Calculated properties

Calculations on an O atom (bonded to 1 In and 2 Ga; 3.30 Å from the defect) at interstitial H (charge -1; as H on metal; nearest metals In at 1.7 Å, Ga at 2.3 Å, Ga at 2.7 Å, Ga at 2.9 Å and Ga at 3.0 Å) in amorphous In-Ga oxide (In:Ga = 1:5) with HSE06 on r2SCAN geometries (remark: such values missed their lab check; a learned potential made the glass; usually not the lowest form at this charge; includes a lasting rearrangement of the glass) yield a ¹⁷O QCC (C_Q) of 5.93 MHz. Calculations on the elementary step RhCl(CO)2* → Rh(CO)2* + Cl* on Al-covered Rh(111) with 11.9 preadsorbed Al atoms per nm² (A = 1.01 nm²) with rev-vdW-DF2 (remark: the search may have missed a lower arrangement of the layer) yield a breaking Rh-Cl bond distance at the TS of 2.97 Å, an imaginary frequency of the transition state (magnitude, rigid slab) of 40 cm^-1, a transition-state net Bader charge of the adsorbate of -2.16 e and a zero-point vibrational energy correction to the forward reaction barrier of -0.01 eV. Calculations on polar orthorhombic (Pca21) Hf0.5Zr0.5O2 with Sc on 6.25% of the cation sites and Cl on 3.12% of the anion sites (σ = 0, single SQS configuration, Hf15Zr15Sc2O62Cl2) with DFT-LDA (remark: not checked against measurements) yield a direction-averaged optical permittivity of 5.38. Calculations on the etch step (*Si)2(*SiI)SiI + HF(g) → (*Si)2SiIF + *SiHI (HF breaking the Si-Si dimer bond) on Si(100)-(2×1), with one I on each dimer atom (1.18 nm² cell) with HSE06-D3(BJ)//r2SCAN+rVV10 with a ωB97M-V cluster correction (remark: r2SCAN+rVV10 missed its lab check on barriers; a higher saddle may lie on the way; a lower path may exist; includes the strain of a crowded layer) yield an activation energy from the adsorbed state of 2.58 eV, an E(TS) − E(separated reactants) of 2.37 eV and a reverse barrier height of 2.23 eV. With binary-encounter-Bethe (BEB) theory on Hartree-Fock orbitals with an ωB97M-V threshold, we obtain for gaseous AlH2I (name: dihydridoiodoaluminium) (remark: this method missed its lab check) a peak electron-impact TICS of 9.31 Å². Calculations on C replacing O neighboring C replacing O in sapphire (aluminum oxide) (charge 0, spin 1, about C1 symmetry, nucleus: Al with 5 O at 1.87 to 2.02 Å and 1 C at 1.97 Å, 2.78 Å from the atom with the most spin) with r2SCAN on HSE06 geometries yield an e²qQ/h of ²⁷Al of -7.84 MHz and a Voronoi spin population of the atom of 0.065 electrons. With r2SCAN on HSE06 geometries, we obtain for C replacing O neighboring Mg replacing Zr in monoclinic zirconium dioxide (charge state -1, total spin 1/2, O site with CN = 3 (avg. O–Zr 2.09 Å), point group ≈ C1) (remark: this charge is never the stable one) a net unpaired spin on all carbon atoms combined of 0.59 electrons, a net unpaired spin on all magnesium atoms combined of 0.00 electrons, a net unpaired spin on all oxygen atoms combined of 0.23 electrons and a net unpaired spin on all zirconium atoms combined of 0.17 electrons. With HSE06 on r2SCAN+rVV10 geometries, we obtain for Ca/Nb co-substituted HfO2 (monoclinic, P21/c) with cation fractions of 6.25% and 12.5%, respectively (σ = 0, single SQS configuration, Hf26Nb4Ca2O64) (remark: not checked against measurements) a calculated bandgap energy (counting any defect levels) of 4.5 eV. With rev-vdW-DF2, we obtain for subsurface interstitial O under the Ir(100) surface (1.7 O atoms/nm², most stable site up to 2.15 Å deep) (remark: the real surface reconstructs, unlike this one) an O height above the topmost atoms of the clean surface of -0.47 Å, a nearest O–Ir separation of 2.04 Å and a Bader effective charge of O of -0.82 e. Calculations on the reaction Mo((CH3)3CN)2(N(CH3)2)2* → Mo((CH3)3CN)2(N(CH3)2)* + N(CH3)2* on Mo(110) precovered with 5.7 CH3 per nm² (1.75 nm² cell) with harmonic transition-state theory on RPBE//rev-vdW-DF2 (remark: the saddle has no imaginary mode on a rigid slab; getting through the layer probably has a higher barrier; may be too fast, as any rise to the separated fragments isn't counted; the reactant is unbound in this method, so this means little) yield a 200 °C forward rate constant, log10(k/s⁻¹) of -40.1, a 300 °C forward rate constant, log10(k/s⁻¹) of -32.2 and a 400 °C forward rate constant, log10(k/s⁻¹) of -26.6. With DFT (PBEsol), we obtain for perovskite BaZrO3 with 2 Y for Zr and 1 O vacancy in 8 formula units (lowest arrangement found, stress-free, space group Pmm2, pseudocubic axes a ≤ b ≤ c, single domain at 0 K and fixed strain) (remark: not checked against measurements; the cell is polar, so this may be a frozen ferroelectric's response) an effective dielectric constant along the a axis over a ±1 MV/cm field range of 50.0, an a-axis polarisation induced by a field of 1 MV/cm of 4.34 μC/cm2 and an ESD at 1 MV/cm along a of 2.16 J/cm³. Calculations on the recoil ejection of As from the surface of bare InAs(110) slab (PKA: outermost As with 3 As–In bonds to the surface, direction: outward normal, cell: 1.57 nm², temperature: 0 K) with RPBE on r2SCAN geometries (remark: not checked against measurements) yield an energy to remove a neutral As atom to infinity without relaxation of 4.34 eV. With rev-vdW-DF2, we obtain for the band of the Si-H stretch of SiH3 bonded to O (the 2nd highest in wavenumber of 3 such; one mode per cell) at the reacting site before the step O-SiH3* + H2O → O-SiH2(OH)* + H2 (earlier: SiH3(NiPr2) binds at O-H and loses NiPr2 as HNiPr2) on a-InGaZnO4 surface at a coverage of 6.9 OH/nm² (simulation cell of 1.2 nm²) (remark: such values missed their lab check in r2SCAN+rVV10; one small patch, and a learned potential made the glass) a harmonic vibrational wavenumber ν̃ of 2105 cm^-1. Calculations on an O atom (bonded to 3 In and 1 Zn; 2.74 Å from the defect) at an O vacancy holding one H (charge +1; as H on metal; the missing O was bonded to 1 In, 1 Ga and 2 Zn; nearest metals Zn at 1.9 Å, Zn at 2.0 Å, Ga at 2.1 Å, In at 2.4 Å and In at 3.3 Å) in amorphous mixed oxide of indium, gallium and zinc in the atomic proportions 2:3:1 with r2SCAN meta-GGA (remark: such values missed their lab check; a learned potential made the glass) yield a ¹⁷O QCC (C_Q) of 1.48 MHz and an asymmetry ηQ of the quadrupole coupling tensor of 0.75. Calculations on an O atom (bonded to 2 In and 1 Zn at 1.91 to 2.05 Å) in amorphous mixed oxide of indium, gallium and zinc in the atomic proportions 1:1:2 (defect-free, melt-quenched sample 8) with r2SCAN meta-GGA (remark: such values missed their lab check; a learned potential made the glass) yield a ¹⁷O QCC (C_Q) of 5.54 MHz and an asymmetry ηQ of the quadrupole coupling tensor of 0.32. Calculations on the gas-phase ligand exchange MoO2(acac)2 + AlCl3 → MoO2(acac)Cl + Al(acac)Cl2 (acac: acetylacetonate) with PW6B95-D3(BJ)//ωB97X-D3(BJ) (remark: not checked against measurements) yield an enthalpy change of the reaction at 298 K of -126.1 kJ/mol. With ωB97X-D3(BJ), we obtain for gaseous MgCp(tBu) (name: (tert-butyl)(cyclopentadienyl)magnesium) a ZPVE of 5.575 eV. With ωB97M-V/C-PCM//B3LYP-D4 with no outer waters and a literature proton hydration energy, we obtain for the acid dissociation [Cr(C6H6O7)(H2O)4]⁺(aq) ⇌ [Cr(C6H5O7)(H2O)3](aq) + H2O + H⁺(aq) (ligand, in any protonation state: citrate) (remark: the same calculation in ωB97M-V/SMD missed its lab check) an ionisation constant pKa at 25 °C of -7.0. Calculations on an O atom (bonded to C; one of 6 alike) of intact adsorbed dicobalt hexacarbonyl tert-butylacetylene on bare Cu(111) (coverage 0.67 per nm²) with PBEsol ΔSCF on r2SCAN+rVV10 geometries (remark: not checked against measurements; partly dissociated, with a bond stretched by over 18%) yield a ΔEB(O 1s) + Φ(adsorbate-free surface), relative to gaseous Co2(CO)6(HC≡CtBu), O bonded to C of -2.94 eV. Calculations on a V_O–2H complex near the o-HfO2(100)/a-SiO2 interface (in o-HfO2, 0.3 Å away from interface 1) with HSE06 hybrid DFT (remark: one site in one model; shallow levels aren't counted; the passivant doesn't stay bonded at the defect; includes a wider rearrangement of the stack; its depth differs with its charge) yield a stable charge state with the Fermi level at the VBM of orthorhombic HfO2 of 4 e and a stable charge state with the Fermi level at the CBM of orthorhombic HfO2 of 0.00 e. With r2SCAN meta-GGA, we obtain for a substitutional Al atom neighboring a substitutional S atom in carbon (space group Fd-3m, cubic) (ground-state structure at each charge state q) a minimum principal component of the elastic dipole tensor, charge state -1, Fermi level at the valence band maximum (positive for expansion) of 31.1 eV, a middle eigenvalue of the elastic dipole tensor, charge state -1, EF at the valence band maximum (positive for lattice expansion) of 36.9 eV and a maximum principal elastic dipole, charge -1, EF − E_VBM = 0 (positive for expansion) of 95.3 eV. Calculations on an O atom (neighbours In at 2.08 Å (which has 5 O), In at 2.12 Å (5 O), In at 2.18 Å (5 O), In at 2.61 Å (6 O); 2.58 Å from the defect) at interstitial H (charge -1; as H on metal; nearest metals In at 1.9 Å, In at 1.9 Å, Ga at 2.3 Å, In at 3.2 Å and Ga at 3.3 Å) in amorphous indium-gallium oxide (2:1 In:Ga) with r2SCAN meta-GGA (remark: such values missed their lab check; a learned potential made the glass; usually not the lowest form at this charge) yield a ¹⁷O QCC (C_Q) of 3.68 MHz and an asymmetry ηQ of the quadrupole coupling tensor of 0.66. Calculations on F on O's site next to Ti on Hf's site in HfO2 (space group Pca21) (charge -1, spin 1, on the O site with 3 Hf at a mean 2.10 Å, about C1 symmetry, nucleus: Ti with 6 O at 2.16 to 2.39 Å and 1 F at 2.20 Å, part of the defect and with the most spin) with r2SCAN on HSE06 geometries (remark: transition-metal guests' couplings missed their lab check; the electron may be partly the host's own; the orbital term is left out, and may be large; in a test radical the isotropic part was over 25% off the all-electron value) yield a ⁴⁷Ti anisotropic hyperfine coupling b (A∥ = a + 2b) of -2.19 MHz. Calculations on the reaction O-AlMe2* + Me2NNH2 → O-AlMe(NHNMe2)* + CH4 (co-reactant's ligand exchange; following O-H* + AlMe3 → O-AlMe2* + CH4; the grafted Al is bonded to one O and one OH of the surface) on (101) face of α-cristobalite (SiO2) bearing 4.9 single silanols (≡Si–OH) per square nanometre (simulation cell of area 1.63 nm²) with r2SCAN+rVV10 yield a ZPE(TS) − ZPE(adsorbed reactants) of -0.10 eV and a zero-point vibrational energy (ZPVE) correction to the transition state energy with respect to the isolated reactants of -0.07 eV.